Simulation summary

At the rev-vdW-DF2 level, the reaction WO2Cl2(g) + 3/11 chd(g) → W(s) + 3/11 CO2(g) + 15/11 CO(g) + 2 HCl(g) + 1/11 H2O(g) (chd: 1,3-cyclohexadiene) (remark: this method missed its lab check, putting depositions too far uphill) shows a reaction energy without zero-point or thermal corrections of 3.29 eV, a ΔG_rxn (200 °C, each gas at 1 bar) of 1.42 eV, a ΔG_rxn (300 °C, each gas at 1 bar) of 1.08 eV and a ΔG_rxn (400 °C, each gas at 1 bar) of 0.74 eV. At the PBEsol + harmonic transition-state theory on rescaled r²SCAN geometries and vibrations level, He migration by the interstitial mechanism in TaN (P-62m) (in the slowest direction, within the (001) plane) (remark: not checked against measurements; most of the impurity would be trapped at vacancies, so a measured diffusivity would be lower) shows a log₁₀[D(100 °C)/(m² s⁻¹)] of -42.4, a log₁₀[D(400 °C)/(m² s⁻¹)] of -26.3, a log₁₀[D(800 °C)/(m² s⁻¹)] of -18.9, an Arrhenius activation energy Ea of diffusion at 400 °C of 2.67 eV and a log10 of the diffusion pre-exponential factor D0 (m²/s) at 400 °C of -6.3.